DFT results

Compound; Space group; System; Method; Remark; Result
Cu1 Hf1 Sn1; P63mc; uniaxial strain ε = -2% along [1-100]; DFT (r2SCAN); without LO-TO splitting; highest zone-center phonon 219 cm-1
N1 O2 Ti1 Y1; I212121; -; hybrid DFT (HSE06); -; hole mass (harmonic mean over directions) 0.850 m_e
Ag1 S2 Sc1; P-3m1; -; hybrid DFT (HSE06); -; electron effective mass 0.55 m_e
ordered SrS0.2Se0.8; I4/mmm; -; DFT (PBEsol); -; "lowest optical phonon at the zone centre (negative if imaginary) 42.60 cm⁻¹; mean electronic relative permittivity 5.285; long-wavelength refractive index (mean over directions) 2.299; birefringence (extraordinary less ordinary index) -0.002"
In1 Ni2 Pt3; P4/mmm; fixed Pt3Ni2Au cell; DFT (PBEsol); -; "mean distance to the nearest neighbour 2.624 Å; mean distance from the In site to its 12 nearest neighbours 2.805 Å"
Al4GaSb4As; Imm2; -; DFT (PBEsol); -; "longitudinal speed of sound in a polycrystal 4.693 km/s; transverse speed of sound in a polycrystal 2.644 km/s; elastic Debye temperature 289.4 K"
Nb1 Ta1 W3; I4mm; -; hybrid DFT (HSE06); -; density of states within about 0.2 eV of the Fermi level 0.471 states/eV per atom
Al1 P1 Se1 Te3; P1; -; SevenNet-l3i5 (machine-learned potential); -; bulk modulus 14 GPa